triniobium aluminide (Nb3Al) (space group Pm-3n), free-standing 0.58 nm diameter [110] nanowire, 11 atoms per repeat, as Al3Nb8
functional: r2SCAN meta-GGA
remark: not checked against measurements; partly reconstructed from the ideal cut; magnetic here, unlike the bulk, perhaps spuriously
excess energy over the bulk crystal (0 K, surplus atoms referred to Al metal): 1.727 eV/atom
excess energy per nominal surface area (0 K, surplus atoms referred to Al metal): 2.27 J/m²

WC (space group P-6m2), free-standing 1.49 nm diameter [10-10] nanowire, 84 atoms per repeat, as W42C42
functional: r2SCAN meta-GGA
remark: not checked against measurements; magnetic here, unlike the bulk, perhaps spuriously
excess energy over the bulk crystal (0 K): 0.778 eV/atom
excess energy per nominal surface area (0 K): 4.43 J/m²

ditantalum nitride (Ta2N) (space group P-3m1), free-standing 0.81 nm diameter [2-1-10] nanowire, 12 atoms per repeat, as Ta8N4
functional: PBEsol on rescaled r2SCAN geometries
remark: not checked against measurements
excess energy over the bulk crystal (0 K): 1.260 eV/atom
excess energy per nominal surface area (0 K): 3.10 J/m²

Mo3Al (space group Pm-3n), free-standing 1.42 nm thick (100) film, 11 atomic layers, both faces Al/Mo-terminated
functional: r2SCAN meta-GGA
remark: not checked against measurements
excess energy over the bulk crystal (0 K, surplus atoms referred to Al metal): 0.363 eV/atom
excess energy per nominal surface area (0 K, surplus atoms referred to Al metal): 2.73 J/m²

titanium trialuminide (Al3Ti) (space group I4/mmm), free-standing 1.02 nm diameter [100] nanowire, D022 structure, 20 atoms per repeat, as Al15Ti5
functional: PBEsol on rescaled r2SCAN geometries
remark: not checked against measurements
excess energy over the bulk crystal (0 K): 0.779 eV/atom
excess energy per nominal surface area (0 K): 2.04 J/m²